{"compound": "ordered La2Si0.5Ge0.5Br2", "space_group": "P2/m, No. 10", "method": "HSE06+D3(BJ)", "computed Eg [eV]": 0.65}
{"compound": "W2Mo3AlN6", "space_group": "P3m1, No. 156", "system": "Vac_W^× defect (site 1 of 2), 48-atom simulation cell, with respect to the elemental phases", "method": "r2SCAN+SOC", "formation enthalpy [eV]": 0.36}
{"compound": "InAl2PSb2", "space_group": "P3m1, No. 156", "system": "(11-20) face, 10.7 Å thick film", "method": "HSE06", "E_vac − E_VBM [eV]": 5.17}
{"compound": "L12 MnPt3", "space_group": "Pm-3m, No. 221", "system": "Si_Pt defect, substitution level 1/24", "method": "PBEsol", "substitution energy [eV]": -1.00}